[PET-MAD-S 1.6 (machine-learned potential)] Mg2Au3Cu in Cmmm: formation energy = -0.43 eV atom⁻¹
[GGA-PBEsol] Co4CuAl5 in P4/mmm: formation energy = -0.54 eV atom⁻¹
[AM05] TaRu5 in P-62m (remark: doubtful: it includes the strain energy of another functional's geometry): formation energy = -0.08 eV atom⁻¹
[AM05] Na4LiSbO5 in Cm (remark: doubtful: it includes the strain energy of another functional's geometry): formation energy = -1.51 eV atom⁻¹
[r2SCAN+rVV10] SrMgGe3 in Cmcm (remark: doubtful: it includes the strain energy of another functional's geometry): formation energy = -0.36 eV atom⁻¹
[rSCAN] In3Ga3PAs5 in R3: formation energy = -0.38 eV atom⁻¹
[optB86b-vdW] NiAg2Cu2Al5 in Cm (remark: doubtful: it includes the strain energy of another functional's geometry): formation energy = -0.21 eV atom⁻¹
[GGA-PBEsol] SrTe3 in P-42_1m: formation energy = -0.81 eV atom⁻¹